Within DFT-r2SCAN, interstitial H in tetragonal MoNb2Sb (P42/mmc, No. 131) is found to have a M_tot(host cell + one H atom) − M_tot(host cell) of 0.00 μB.
Within DFT-HSE06, orthorhombic O6SnTa2 (Pnma, No. 62) is found to have a total magnetic moment per atom of 0.0 μB per atom.
cubic As6HfMg4Rh6 (Im-3m, No. 229) was studied in DFT-r2SCAN, where its volumetric mass density equals 8.04 g cm⁻³, its E_coh equals 4.38 eV per atom and its DOS at E_F equals 0.274 per eV per atom.
CuHf2Ge2Se6 (Pmn21) was studied in r2SCAN+D4, where its volumetric mass density equals 6.59 g cm⁻³, its decomposition energy (negative if stable) equals 145 meV per atom and its DOS at E_F equals 0.32 per eV per atom.
Within DFT-r2SCAN, rhombohedral Li3N8O8Zr12 (R-3m, No. 166) is found to have an atomic volume of 12 Å³ per atom.
tetragonal La4O5Te (I-4, No. 82) was studied in DFT-HSE06, where its theoretical minimum vertical gap between the valence and conduction bands equals 3.07 eV and its theoretical band gap with SOC equals 2.75 eV.
Within r2SCAN+rVV10, the (010) surface of BaPtSe2 (Cmcm) is found to have an E_surf of 0.6 J m-2.
Within DFT-r2SCAN, tetragonal AlCu3Ni2Pt8Zn2(101) surface (P4/mmm, No. 123) (remark: on the NiPt4CuZnAl side of (101), with the saddle 0.12 eV below the gas) is found to have a r2SCAN E_act for surface dissociation of H2O (gas-phase initial state) of 0.00 eV.